* Sr2HgBiP (space group P2_1/m): HSE06 computed VBM–CBM gap 0.2 eV
* Cs2Hg3I8 (space group Cm): HSE06 computed VBM–CBM gap 2.6 eV
* C11H17NO3S (space group P-1): r2SCAN+rVV10 computed VBM–CBM gap 4.2 eV
* Sr3Rh3Sn (space group Cmcm): r²SCAN computed VBM–CBM gap 0.0 eV
* C6H5AgN2O2S (space group P2_1/c): HSE06 computed VBM–CBM gap 3.5 eV
* MgMn2Au4Al (space group P4/mmm): r²SCAN computed VBM–CBM gap 0.0 eV
* LaIrSe3 (space group Pnma): HSE06 computed VBM–CBM gap 1.0 eV
* RbNa3Ag2As2 (space group Pm): r2SCAN+rVV10 computed VBM–CBM gap 0.8 eV
* Np(HPO3)2 (space group C2/m): HSE06 computed VBM–CBM gap 3.9 eV
* PbTe2 (space group Pnnm): HSE06 computed VBM–CBM gap 0.6 eV
* Y2Pd3Au2 (space group C2/m): r²SCAN computed VBM–CBM gap 0.0 eV
* BaCaAu2As2 (space group P-3m1): HSE06 computed VBM–CBM gap 0.0 eV
* NaNiF4 (space group P2_1/c): HSE06 computed VBM–CBM gap 3.2 eV
* Bi2SeS2 (space group R-3m): HSE06 computed VBM–CBM gap 1.4 eV
* MgZr5Zn6 (space group Immm): r²SCAN computed VBM–CBM gap 0.0 eV
* C10H13N5OS (space group C2): HSE06 computed VBM–CBM gap 4.0 eV
* In4SnSe7 (space group Pc): HSE06 computed VBM–CBM gap 2.2 eV
* Ag2BeBr4 (space group I-42m): HSE06 computed VBM–CBM gap 3.7 eV
* K3Bi5Cu2S10 (space group Pnnm): HSE06 computed VBM–CBM gap 1.6 eV
* Na2Sr3PaS6 (space group C2/m): HSE06 computed VBM–CBM gap 2.1 eV
* CmSbSe (space group P4/nmm): HSE06 computed VBM–CBM gap 0.0 eV
* Ba2ZnIn3Ga4 (space group P-4m2): r²SCAN computed VBM–CBM gap 0.0 eV
* RaSr4Se5 (space group C2/m): HSE06 computed VBM–CBM gap 3.0 eV
* NaMnTiS3 (space group P-1): HSE06 computed VBM–CBM gap 1.6 eV
* La6Sn2TeSe3 (space group C2/m): HSE06 computed VBM–CBM gap 0.0 eV
* HfZr2Pd2 (space group P4/mbm): r²SCAN computed VBM–CBM gap 0.0 eV
* SrYbSi4N7 (space group P63mc): HSE06 computed VBM–CBM gap 3.7 eV
* K2YbMoO4(PO4) (space group Ibca): HSE06 computed VBM–CBM gap 4.8 eV
* Nb2MnFe5B2 (space group P4/mbm): r²SCAN computed VBM–CBM gap 0.0 eV
* Mg2FeO3 (space group P-1): HSE06 computed VBM–CBM gap 3.2 eV
* Sr2MgBiSb (space group Cmc2_1): r2SCAN+rVV10 computed VBM–CBM gap 1.0 eV
* K3BaPu2O9 (space group Cm): HSE06 computed VBM–CBM gap 2.5 eV